DFT results

At the MACE-MPA-0 (machine-learned potential) level, MgTi4O8 [#166] (biaxially strained by +0.8% in the (0001) plane) shows an energy relative to the unstrained cell of 1.409 meV/atom and a mean in-plane stress, positive in tension of 2.399 GPa.
At the DFT (PBE) level, Ru2GeSi [#4] (-1.5% uniaxial strain parallel to [010]) shows an energy relative to the unstrained cell of 1.642 meV/atom and a uniaxial stress, positive in tension of -2.558 GPa.
According to PET-OMat-S (machine-learned potential), W2MoO9 [#65] (biaxially strained by +3% in the (010) plane) has an energy relative to the unstrained cell of 36.34 meV/atom and a mean in-plane stress, positive in tension of 11.74 GPa.
At the CHGNet 0.3.0 (machine-learned potential) level, KAgBr2 [#164] (biaxially strained by +1.5% in the (0001) plane) shows an energy relative to the unstrained cell of 0.896 meV/atom and a mean in-plane stress, positive in tension of 0.295 GPa.
According to MACE-MPA-0 (machine-learned potential), NbMo3C2N2 [#156] (-1.6% uniaxial strain parallel to [11-20]) has an energy relative to the unstrained cell of 3.660 meV/atom and a uniaxial stress, positive in tension of -7.043 GPa.
At the DFT (PBEsol) level, Sc3AlN4 [#166] (biaxially strained by +1.5% in the (10-10) plane) shows an energy relative to the unstrained cell of 6.584 meV/atom and a mean in-plane stress, positive in tension of 6.851 GPa.
According to PET-MAD-S 1.6 (machine-learned potential), Tl3GeF7 [#127] (biaxially strained by +0.8% in the (001) plane) has an energy relative to the unstrained cell of 0.264 meV/atom and a mean in-plane stress, positive in tension of 0.311 GPa.
According to MACE-MPA-0 (machine-learned potential), Sc7AlN8 [#12] (+0.5% uniaxial strain parallel to [010]) has an energy relative to the unstrained cell of 0.317 meV/atom and a uniaxial stress, positive in tension of 1.833 GPa.